Calculated properties

| Formula | Space group | System | Theory | Remark | Result | measured |
|---|---|---|---|---|---|---|
| HfTiGe | P-62m | (10-10) surface, 18.2 Å film | r2SCAN | - | surface energy 2.38 J/m2 | - |
| B1 Br1 Mg2 N2 | - | (010)-oriented film, ≈10 Å thick, B → P substitution at the outermost B sites | HSE06 | - | calculated band gap 2.83 eV | - |
| As2 Cu2 La1 Sr1 | No. 164 | neutral Sr on the La site (Sr<sub>La</sub>), 24-site supercell | r2SCAN | - | density of states within about 0.4 eV of the Fermi level 0.313 states/eV per atom | - |
| stannite-type copper cadmium tin selenide | - | Hf substitutional on Sn (Hf<sub>Sn</sub>), 1/4 substitution | WC | doubtful: it includes the strain energy of another functional's geometry | substitution energy -1.88 eV | - |
| Hf2CoGe2 | P4/mbm | (100) surface, 6.2 Å film | HSEsol | - | work function 4.08 eV | - |
| Ru6 Sc5 Ti1 | No. 65 | neutral Ru vacancy (V<sub>Ru</sub>) (next to 6 Ru, 6 Sc and 2 Ti), 36-site supercell | r2SCAN | - | mean outward shift of the defect site's first shell of neighbours 0.004 Å; largest shift of a host atom 0.160 Å | - |
| Mg2 Ni1 Rh1 Sb2 (010) | No. 72 | film 12.4 angstroms in thickness | r2SCAN | - | density of states within about 0.2 eV of the Fermi level 0.631 states/eV per atom | - |
| NiIn5 | I4/mcm | neutral In vacancy (10-fold site), 24-atom cell, In-rich | OFR2 | doubtful: it includes the strain energy of another functional's geometry | formation energy 0.57 eV | - |
| Cu2 Hf1 S4 Tl2 (010) | No. 12 | film 7.4 angstroms in thickness | r2SCAN | - | electron affinity 3.46 eV | - |
| Sc2 Y3 (001) | No. 15 | film 12.4 angstroms in thickness | r2SCAN | - | work function 3.12 eV | - |
| In6AlAs2Sb5 | Cm | neutral In vacancy (site 3 of 6), 42-atom cell, from the pure elements | MACE-MPA-0+D3(BJ) (machine-learned potential) | - | formation energy 0.97 eV | - |
| Au1 Cu4 Zr1 | No. 216 | - | PBEsol | - | volume 13.6 Å³/atom | - |
| Na3 Np1 O4 | No. 69 | N substitutional on O (N<sub>O</sub>) (site 2 of 3), 1/16 substitution | PBEsol+U+D4 | - | calculated gap between filled and empty levels 1.294 eV | - |
| O1 P1 Sc1 Sr1 | No. 26 | neutral Sr vacancy (V<sub>Sr</sub>), 32-site supercell, all Δμ = 0 relative to the elemental phases | r2SCAN | - | formation energy 6.12 eV | - |
| Al1 Ca1 Ga1 Ir1 (11-20) | No. 160 | film 8.5 angstroms in thickness | HSE06 | - | density of states within about 0.2 eV of the Fermi level 0.559 states/eV per atom | - |
| Al2 Pd9 Ti1 | No. 123 | - | HSE06 | - | density of states within about 0.4 eV of the Fermi level 0.447 states/eV per atom | - |
| ordered InP<sub>0.5</sub>Sb<sub>0.5</sub> (110) | No. 38 | film 9.1 angstroms in thickness | HSE06 | doubtful: it includes the strain energy of another functional's geometry | surface energy 0.19 J/m2 | - |
| ordered Nb<sub>2</sub>Se<sub>1.5</sub>S<sub>1.5</sub> | No. 6 | - | HSE06 | - | volume 19.0 Å³/atom | - |
| Au2 In1 Sn3 | No. 187 | Sb substitutional on Sn (Sb<sub>Sn</sub>) (site 4 of 4), 1/18 substitution | PET-OMat-S (machine-learned potential) | - | substitution energy 0.40 eV | - |
| Mo8 Ta3 W1 (001) | No. 71 | film 14.3 angstroms in thickness | PET-OMat-S (machine-learned potential) | - | surface energy 3.39 J/m2 | - |
| Co1 Ir4 Ru4 | - | (100)-oriented film, ~8 Å thick, indexed on the ordered crystal's axes, outermost Ir replaced by Pt | HSE06 | - | calculated band gap 0.00 eV | - |
| Hf1 Mg2 Pd9 | No. 123 | Zn substitutional on Mg (Zn<sub>Mg</sub>), 1/4 substitution | r2SCAN+SOC | - | substitution energy 0.58 eV | - |
| KMgCl<sub>3</sub> (potassium magnesium trichloride) | No. 127 | neutral Cl vacancy (V<sub>Cl</sub>) (4-fold site), 40-site supercell, all Δμ = 0 relative to the elemental phases | HSE06 | doubtful: it includes the strain energy of another functional's geometry | formation energy 4.52 eV | - |
| La4 Pd2 Sn5 | No. 12 | - | PBEsol | - | lowest optical phonon at the zone centre (negative if imaginary) 61.54 cm⁻¹ | - |
| Ga3 Rh1 Sc3 Si2 | No. 189 | - | PET-OMat-S (machine-learned potential) | - | bulk modulus 103 GPa | - |
| As1 Bi2 In4 P1 | No. 38 | - | PBEsol+D3 | - | formation energy -0.01 eV/atom | - |
| La1 Ni2 Zn5 (010) | No. 71 | film 7.2 angstroms in thickness | HSE06 | doubtful: it includes the strain energy of another functional's geometry | surface energy 1.17 J/m2 | - |
| Hf6VZn5 | Cmmm | (010) surface, 13.9 Å film | r2SCAN | doubtful | work function 4.17 eV | - |
| MgPd4As2 | P1 | neutral Pd interstitial, 28-atom cell | LDA | - | density of states within about 0.4 eV of the Fermi level 0.362 states/eV per atom | - |
| CaF2-type nickel disilicide (311) | - | film 19.5 angstroms in thickness | r2SCAN+rVV10 | - | work function 5.00 eV | NiSi2 (Fm-3m): work function = 5.03 eV |
| Au2 Sn1 (101) | No. 139 | film 10.2 angstroms in thickness | LDA | - | density of states within about 0.2 eV of the Fermi level 0.360 states/eV per atom | - |
| NbSe2 | P63/mmc | Pd substituting for Nb (site 2 of 2), 1 in 16 | rev-vdW-DF2 | doubtful: it includes the strain energy of another functional's geometry | substitution energy 2.02 eV | - |